Computed values

Within r²SCAN+rVV10, initially bare Si0.5Ge0.5(100), with buckled dimers (p(2×2)), after adsorbing 16.3 F per nm² (1.23 nm² surface cell) (remark: a rebuilt layer, which a real surface needn't reach; from a provisional projection; one random arrangement of the alloy) is found to have an avg. ICOHP of intact Si–Ge/Si–Si back bonds, before modification, surface Si binding 2 added F of -5.24 eV and an avg. ICOHP of intact Si–Ge/Si–Si back bonds, after modification, surface Si with 2 added F of -5.79 eV.